Calculated properties

| compound | system | method | remark | initial-state ΔBE(O 1s) vs. the O mean in the defect-free film [eV] |
|---|---|---|---|---|
| amorphous InGaZnO4 with a low mass density of 5.24 g cm⁻³ | O atom (neighbours In at 2.11 Å (which has 6 O), In at 2.16 Å (5 O), In at 2.17 Å (6 O), In at 2.37 Å (6 O)), defect-free, melt-quenched sample 8 | r²SCAN | not checked against measurements; a learned potential made the glass | 0.02 |